First-principles data

Ba2NbO4 (space group I4/mmm), (001) surface / r2SCAN meta-GGA / adsorption energy of whole N2 in r2SCAN: -0.56 eV